When CrCo₆Ga₅ (Cmmm, orthorhombic) is calculated with r²SCAN, the elastic shear modulus is 92 GPa and the Young's modulus (Y) is 236 GPa.
When ordered CdGe₀.₅Si₀.₅P₂ (I4̄, tetragonal) is calculated with r²SCAN+rVV10, the elastic shear modulus is 40 GPa and the Young's modulus (Y) is 103 GPa.
We ran r²SCAN on LiBaN (Pnma, orthorhombic) and found that its elastic shear modulus is 11 GPa and its Young's modulus (Y) is 31 GPa.
When Ga₂Hf₅N₃ (R3̄m, rhombohedral) is calculated with r²SCAN, the elastic shear modulus is 122 GPa and the Young's modulus (Y) is 300 GPa.
We ran r²SCAN on CaNi₄As₂ (P4₂/mnm, tetragonal) and found that its elastic shear modulus is 65 GPa and its Young's modulus (Y) is 169 GPa.
We ran r²SCAN on MnFe₂B₄ (Immm, orthorhombic) and found that its elastic shear modulus is 170 GPa and its Young's modulus (Y) is 411 GPa.
We ran r²SCAN+U+rVV10 on NiTiF6 (R-3) and found that its elastic shear modulus is 37 GPa and its Young's modulus (Y) is 81 GPa.
When W2CoB2 (Immm) is calculated with GGA-PBEsol, the elastic shear modulus is 225 GPa and the Young's modulus (Y) is 559 GPa.